Calculations on Rb2In2As2O [C2/m] with r²SCAN yield a ΔHf of -0.93 eV atom⁻¹.
Calculations on a neutral Fe interstitial (Fe_i) in YFe2O4 [C2/m] (relative to the pure elements, supercell of 28 atoms) with r²SCAN+rVV10 (remark: doubtful: it includes the strain energy of another functional's geometry) yield an E_form of 2.18 eV.
Calculations on a neutral Y-on-Sc antisite defect (Y_Sc) in YScIn2N4 [P2/m] (relative to the pure elements, supercell of 32 atoms) with r²SCAN yield an E_form of 0.19 eV.
Calculations on a film, in (10-10) orientation, of AgTl2VCl6 (ca. 12 Å thick, in the ordered crystal's own setting, outermost Cl sites occupied by F) with PBEsol yield a density of states N(E) averaged over approximately EF ± 0.2 eV of 0.540 states/eV per atom, a spin polarization near EF of 100 % and a largest local magnetic moment (spin contribution) of 1.478 μB.
With r²SCAN, we obtain for the (10-11) facet of Ir3Sn4 [R-3m] (3.6 Å thick film) a work function φ of 4.38 eV.
Calculations on the (010) surface of Ca2PtAu [Amm2] (7.8 Å film) with HSE12s yield a work function φ of 3.03 eV.
Calculations on a nanosheet of AlPSiS [P3m1] (number of layers: 1) with rVV10 yield a me* of 0.42 m₀.
With r²SCAN, we obtain for a film, in (010) orientation, of Cd4ZnS5 (≈10-Å-thick layer, film plane {110} in the underlying cubic frame) a calculated band-gap energy of 2.05 eV.
With HSE06, we obtain for the (010) facet of Ta5Mo [Cmmm] (6.9 Å thick film) (remark: doubtful: it includes the strain energy of another functional's geometry) a surface energy per unit area of 2.77 J m⁻².
With PET-OMat-S (machine-learned potential), we obtain for the (11-20) facet of Zr2W2C3 [R-3m] (4.7 Å thick film) a surface energy per unit area of 2.86 J m⁻².
With rev-vdW-DF2, we obtain for a Sn-for-Pb substitution (Sn_Pb) in La2Pd2Pb [P4/mbm] (on 1 of 6 sublattice sites) (remark: doubtful: it includes the strain energy of another functional's geometry) a substitution energy E_sub of -0.40 eV.
With HSE06, we obtain for a film, in (100) orientation, of CaRuP (ca. 12 Å thick, in the ordered crystal's own setting, outermost Ca sites occupied by Mg) a calculated band-gap energy of 0.00 eV.